DFT results

formula	symmetry	case	functional	remark	surface formation energy [J/m^2]
YScInN$_{3}$	I4mm	(110)-oriented surface, slab thickness = 4.7 Å	PBE	-	0.83
BeGePAs	R3m	(11-20) surface, 3.8 Å film	LDA	doubtful: it includes the strain energy of another functional's geometry	0.79